Simulation summary

LaLu3Se4F4 [Imm2] by DFT-HSE06 → mean interatomic distance between lanthanum and its 3 nearest neighbouring atoms 2.437 Å
LaLuS2F2 [C2/m] by DFT-r2SCAN → mean interatomic distance between lanthanum and its 3 nearest neighbouring atoms 2.412 Å, mean interatomic distance between lutetium and its 3 nearest neighbouring atoms 2.229 Å